Within PET-OMat-S+D3(BJ) (machine-learned potential), LiBGeS4 (space group C2) is found to have a highest zone-centre vibration of the computed cell of 752.8 cm⁻¹ and an energy relative to the I-4 order with 100% unlike pairs of 143.4 meV/atom. C3H12AlN (space group R3m) (at 2 GPa) was studied in HSE06+D3 (remark: doubtful), where its mean electron mass equals 1.67 m_e. Within PBEsol+DMFT, Fe2Ir5Si (space group Pbam) (remark: not the ground state) is found to have a largest lasting moment of a d shell in the paramagnet of 2.417 μB and a largest instantaneous moment of a d shell of 2.718 μB. MnCo5Ga6 (space group Immm) was studied in PET-OMat-S (machine-learned potential), where its energy of formation equals -0.22 eV/atom.